Computed values

At the optB88-vdW level, ZrCuGa2 (P4/nmm, #129) shows a volume of 16.8 Å³ per atom.
According to HSE06, Ir4Sb4Se3S (R3, #146) has a volume of 19.4 Å³ per atom.
At the PBEsol level, ScBS3 (C2/m, #12) shows a volume of 15.9 Å³ per atom.
At the LDA level, ZrRuNiZn (F-43m, #216) shows a volume of 14.0 Å³ per atom.